DFT results

In the lab, MoO3 (orthorhombic MoO3 type, Pnma) shows a formation enthalpy of -180.3 kcal/mol (298 K). Calculations on MoO$_3$ in No. 205 with r²SCAN+U yield an energy of formation of -1.89 eV per atom.

Calculations on Pd$_{14}$Y$_4$La in No. 2 with r²SCAN yield an energy of formation of -0.84 eV per atom.

With r²SCAN, we obtain for Al$_3$Hf$_2$C$_4$ in No. 194 an energy of formation of -0.62 eV per atom.

With r²SCAN+rVV10, we obtain for PbBiGaHf2Ti3O16 in P-1 an energy of formation of -2.69 eV per atom.